Computed values

r2SCAN+U run on NaFe4Nb3O12 in P1 finished: magnetic moment = 0.00 μB/atom
r2SCAN+U run on Li5Ni2SbO8 in C2/m (remark: the magnetic order is undecided) finished: magnetic moment = 0.12 μB/atom
GGA-PBE run on ScVSi in P4/nmm finished: magnetic moment = 0.14 μB/atom
GGA-PBEsol run on Lu3Hf4Nb3O20 in P-1 finished: magnetic moment = 0.00 μB/atom